First-principles data

DFT-r2SCAN predicts that monoclinic Ge4Bi3InTe10 [Pm, #6] has a density of electronic states g(E) within roughly 0.4 eV on either side of the Fermi level of 0.203 states/eV per atom.

optB88-vdW gives a neutral Al vacancy (12-fold site) in CoAl3 [Cmcm] (24-atom cell) a density of electronic states g(E) within roughly 0.4 eV on either side of the Fermi level of 0.430 states/eV per atom, a degree of spin polarisation around EF of -0.56 %, a total magnetic moment per cell of 0.136 μ_B and a maximum local spin moment of 0.068 μ_B.

DFT-r2SCAN predicts that a neutral vacancy on the P sublattice (site 2 of 4) in rhombohedral Cu4BiP10 (copper bismuth phosphide) [R3m, #160] (30-atom supercell) has an average outward movement of the atoms coordinating the defect site of 0.189 Å and a maximum displacement of a host atom from its unrelaxed position of 0.676 Å.

MACE-MPA-0+D3(BJ) (machine-learned potential) gives Cs2HgTe2 [Ibam] a G_VRH of 6.73 GPa, a modulus of elasticity (Hill average) of 17.85 GPa, a highest zone-center phonon frequency of the computed cell of 121.9 1/cm, a VRH Poisson's ratio of 0.326, a polycrystalline P-wave velocity of 2.220 km/s and an isotropic aggregate VS of 1.129 km/s.

DFT-r2SCAN gives the (100) surface of CeCo2Ge2 [I4/mmm] (4.0 Å film) a total magnetic moment per atom of 0.00 μB per atom.

MACE-MPA-0 (machine-learned potential) gives the (11-20) surface of Ru2CoAg [P3m1] (8.1 Å film) a surface energy σ of 1.80 J/m².

DFT-r2SCAN predicts that Sc-site Mn in tetragonal MgSc2Si2 (magnesium scandium silicide) [P4/mbm, #127] (site fraction 1/12) has a substitution energy E_sub of 2.05 eV.

HSEsol gives the (110) surface of MgIr4 [I4/m] (8.6 Å film) an E_vac − EF of 5.27 eV.

DFT (LDA) predicts that a neutral Sb vacancy in a sheet of SiSbSe3 (30-atom cell) has an E_vac − EF of 5.57 eV.

DFT-PBEsol predicts that orthorhombic YbCs2BrCl3 [Immm, #71] has a B0 of 20 GPa.

DFT-r2SCAN gives O-site P in rutile VO2 (site fraction 1/16) (remark: doubtful) a substitution energy E_sub of 5.56 eV.

r²SCAN+SOC gives rhombohedral Ba-Mg-Cu compound BaMgCu2 [R-3m, #166] a calculated E_gap of 0.00 eV.

DFT-r2SCAN gives a neutral vacancy on the Si sublattice in tetragonal PdNi2Si2 (palladium nickel silicide) [P4/mbm, #127] (30-atom supercell) an average outward movement of the atoms coordinating the defect site of 0.007 Å and a maximum displacement of a host atom from its unrelaxed position of 0.101 Å.

DFT-HSE06 predicts that K substituting for Cs in Cs2CoS2F [P-3m1] (1 in 8) has a calculated widest band gap in the vicinity of the Fermi level of 2.088 eV and a calculated energy separation between the highest filled and lowest empty states of 2.088 eV.

DFT-PBEsol predicts that orthorhombic BaScAuTe3 (barium scandium gold telluride) [Cmcm, #63] has a G_VRH of 19.97 GPa, a modulus of elasticity (Hill average) of 52.03 GPa, a VRH Poisson's ratio of 0.303, a polycrystalline P-wave velocity of 3.119 km/s, an isotropic aggregate VS of 1.659 km/s and an elastic-constant Debye temperature TD of 179.5 K.

DFT-PBEsol predicts that a neutral vacancy on the Mg sublattice in rhombohedral Ca-Mg-Co compound CaMg2Co9 [R-3m, #166] (36-atom cell, μi = μi(pure element)) has a defect formation enthalpy ΔHf of 2.82 eV.

DFT-r2SCAN gives Ga-site Ti in orthorhombic AgCd2GaS4 (silver cadmium gallium sulfide) [Pmn21, #31] (site fraction 1/4) a substitution energy E_sub of -0.94 eV.

DFT-HSE06 gives neutral antisite Cd on the Zn sublattice in tetragonal Zn2CdSTe2 [I-4m2, #119] (30-atom supercell) a calculated widest band gap in the vicinity of the Fermi level of 1.683 eV and a calculated energy separation between the highest filled and lowest empty states of 1.683 eV.

r²SCAN+SOC gives a neutral vacancy on the S sublattice (site 3 of 6) in a sheet of Sn3TaS6Se2 (36-atom supercell) a density of electronic states g(E) within roughly 0.4 eV on either side of the Fermi level of 0.204 states/eV per atom.

DFT-r2SCAN gives the (0001) surface of Ir2Pt [P-3m1] (13.4 Å film) a density of electronic states g(E) within roughly 0.2 eV on either side of the Fermi level of 1.381 states/eV per atom.

PET-OMAD-S (machine-learned potential) predicts that monoclinic Ag2ZnSi2 (silver zinc silicide) [C2/m, #12] has a G_VRH of 24.57 GPa, a modulus of elasticity (Hill average) of 67.77 GPa, a VRH Poisson's ratio of 0.379, a polycrystalline P-wave velocity of 4.425 km/s, an isotropic aggregate VS of 1.953 km/s and an elastic-constant Debye temperature TD of 253.4 K.

DFT-PBEsol predicts that Ge-site In in hexagonal Mn3SnGe2 (manganese tin germanide) [P6/mmm, #191] (site fraction 1/12) has a substitution energy E_sub of 1.19 eV.

vdW-DF2 predicts that Y-site Pd in orthorhombic NiYO3 (site fraction 1/8) (remark: doubtful: the cells may differ in a second way, such as a distortion that only some of them made, so their differences needn't come from the stated change) has a density of electronic states g(E) within roughly 0.4 eV on either side of the Fermi level of 0.244 states/eV per atom, a degree of spin polarisation around EF of 4.17 % and a maximum local spin moment of 1.159 μ_B.

DFT-PBEsol gives the (010) surface of PdAg4Sn [C2/m] (4.3 Å film) an E_vac − EF of 4.38 eV.

DFT-PBEsol predicts that trigonal SrIr2O6 (strontium iridium oxide) [P-31m, #162] has a volume per atom of 13.8 Å^3/atom.

SevenNet-l3i5 (machine-learned potential) gives monoclinic Nb2SnO6 (niobium tin oxide) [C2/m, #12] a formation energy from the elements of -2.25 eV atom⁻¹.

SevenNet-l3i5 (machine-learned potential) predicts that monoclinic Ag5F3Br2 [C2/m, #12] (remark: doubtful: it relaxed to a cell whose proportions differ from the given one's by over 8%) has a lowest zone-center optical phonon frequency (negative if imaginary) of 15.97 1/cm.

MS1 predicts that monoclinic WInO4 (tungsten indium oxide) [P21/c, #14] has a density of electronic states g(E) within roughly 0.4 eV on either side of the Fermi level of 0.396 states/eV per atom.

DFT-r2SCAN gives the (10-10) surface of trigonal Mg-Rh-In compound MgRh3In2 [P-3m1, #164] (11.6 Å thin film) a surface energy σ of 1.91 J/m².

Experimentally, Pd3Te2 (Rh3Te2 type, Cmcm) has a density of 9.87 g/cm³ (X-ray density, X-ray diffraction). DFT-r2SCAN predicts that orthorhombic Pd3Te2 (palladium telluride) [Ibam, #72] has a lattice constant a of 6.560 Å, a b-axis length of 10.96 Å, a c-axis lattice parameter of 5.565 Å, a volumetric mass density of 9.533 g/cm3, an average nearest-neighbor distance ⟨dNN⟩ of 2.655 Å and a minimum distance between any two atoms of 2.647 Å.

DFT-HSE06 gives N-site Cl in cubic Mg3AuN (magnesium gold nitride) [Pm-3m, #221] (site fraction 1/8) (remark: doubtful) a substitution energy E_sub of 1.76 eV.

DFT (LDA) gives Al-site Cr in hexagonal Ti-Al compound Ti3Al [P63/mmc, #194] (site fraction 1/6) (remark: doubtful: the moment doesn't fit the electron count, so bands are partly filled on this k-mesh) a calculated energy separation between the highest filled and lowest empty states of 0.000 eV.